Computed values

Compound, Symmetry, Functional, Remark, Result, experiment
RuSi2, "P4/mmm, No. 123", RPA@PBEsol, doubtful: it includes the strain energy of another functional's geometry, energy of formation -0.36 eV/atom, RuSi2 (phase not stated): formation enthalpy -16 kcal/mol (298 K)
Mn2CaO5, "Pmmn, No. 59", M06-SX, -, computed band gap 1.79 eV, -